First-principles data

At the r²SCAN on HSE06 geometries level, a phosphorus substitutional on nitrogen adjacent to a manganese substitutional on gallium in gallium nitride (charge +1, spin 3/2, about Cs symmetry, nucleus: Ga with 4 N at 1.93 to 1.95 Å, 3.29 Å from the atom with the most spin, mean of 2 alike) (remark: the isotropic part lacks core polarization; in a test radical the isotropic part was over 25% off the all-electron value) shows an isotropic ⁶⁹Ga hyperfine coupling a of 24.3 MHz and an axial ⁶⁹Ga hyperfine coupling b (A∥ = a + 2b) of 1.72 MHz.